First-principles data

r2SCAN+rVV10 with HSE06 band edges run on cubic NaBr(100) grown on tetragonal Na2HgO2(001) finished: band offset VBM(NaBr) − VBM(Na2HgO2) = -1.59 eV, band offset CBM(NaBr) − CBM(Na2HgO2) = 0.958 eV
r2SCAN+rVV10 with HSE06 band edges run on cubic InP(110) grown on cubic PbS(110), coincidence cell 2 finished: band offset VBM(InP) − VBM(PbS) = -0.304 eV, band offset CBM(InP) − CBM(PbS) = 0.635 eV
r2SCAN+rVV10 with HSE06 band edges run on tetragonal ZnF2(100) grown on rutile-type CoF2(100) finished: band offset VBM(ZnF2) − VBM(CoF2) = -2.21 eV, band offset CBM(ZnF2) − CBM(CoF2) = -1.02 eV
r2SCAN+rVV10 with HSE06 band edges run on NaCl-type LiI(100) grown on spinel ZnRh2O4(100) finished: band offset VBM(LiI) − VBM(ZnRh2O4) = -0.194 eV, band offset CBM(LiI) − CBM(ZnRh2O4) = 1.84 eV
r2SCAN+rVV10 with HSE06 band edges run on Fm-3m ZrO2(111) on P63/mmc InSe(0001) finished: band offset VBM(ZrO2) − VBM(InSe) = -2.36 eV, band offset CBM(ZrO2) − CBM(InSe) = 1.51 eV
r2SCAN+rVV10 with HSE06 band edges run on tetragonal CuGaSe2(110) grown on tetragonal ZnGeAs2(110) finished: band offset VBM(CuGaSe2) − VBM(ZnGeAs2) = -0.437 eV, band offset CBM(CuGaSe2) − CBM(ZnGeAs2) = -0.0947 eV
r2SCAN+rVV10 with HSE06 band edges run on rhombohedral GeTe(11-20) grown on monoclinic BaBiO3(111) finished: band offset VBM(GeTe) − VBM(BaBiO3) = 0.550 eV, band offset CBM(GeTe) − CBM(BaBiO3) = 0.667 eV
r2SCAN+rVV10 with HSE06 band edges run on SiC(100) (F-43m) grown on antiferroelectric PbZrO3(001) finished: band offset VBM(SiC) − VBM(PbZrO3) = 2.15 eV, band offset CBM(SiC) − CBM(PbZrO3) = 0.839 eV